Computed values

At the CHGNet 0.3.0 (machine-learned potential) level, HfWO4 [Cmmm, #65] shows a frequency of the lowest Γ-point optical mode (negative values denote imaginary frequencies) of -386.5 1/cm.
At the SevenNet-l3i5 (machine-learned potential) level, NiCuAl3 [P3m1] shows a frequency of the lowest Γ-point optical mode (negative values denote imaginary frequencies) of 147.8 1/cm.
According to MACE-MPA-0 (machine-learned potential), Ga3PAsSb [P3m1, #156] has a frequency of the lowest Γ-point optical mode (negative values denote imaginary frequencies) of 46.35 1/cm.
According to SevenNet-l3i5 (machine-learned potential), TiVO4 [I-4m2] has a frequency of the lowest Γ-point optical mode (negative values denote imaginary frequencies) of 19.80 1/cm.
According to PET-OMAD-S (machine-learned potential), Ga2CS [R3m, #160] has a frequency of the lowest Γ-point optical mode (negative values denote imaginary frequencies) of 100.5 1/cm.
According to PET-MAD-S 1.6 (machine-learned potential), PbCdSSe [R3m, #160] has a frequency of the lowest Γ-point optical mode (negative values denote imaginary frequencies) of 26.48 1/cm.
According to PET-OMat-S (machine-learned potential), Al2NP [R3m, #160] has a frequency of the lowest Γ-point optical mode (negative values denote imaginary frequencies) of 156.6 1/cm.
At the PET-OMAD-S (machine-learned potential) level, Ga4AlAs5 [Imm2, #44] shows a frequency of the lowest Γ-point optical mode (negative values denote imaginary frequencies) of 58.58 1/cm.
At the MACE-MPA-0 (machine-learned potential) level, CoAg2Cu [P4mm, #99] shows a frequency of the lowest Γ-point optical mode (negative values denote imaginary frequencies) of 77.95 1/cm.
At the PBE level, scandium aluminate (ScAlO3) [R3c, #161] shows a frequency of the lowest Γ-point optical mode (negative values denote imaginary frequencies) of 227.3 1/cm.
At the PBE+D3(BJ) level, W2S3Te [Pmn21, #31] shows a frequency of the lowest Γ-point optical mode (negative values denote imaginary frequencies) of 26.68 1/cm.
At the PET-MAD-S 1.6 (machine-learned potential) level, ZrTiGe2Si2 [F222, #22] shows a frequency of the lowest Γ-point optical mode (negative values denote imaginary frequencies) of 97.80 1/cm.